First-principles data

According to PBEsol, a Hg substitutional on Al in rhombohedral AlGa3O6 in R3 (substituted fraction x = 1/4) has a substitutional energy of 9.4 eV.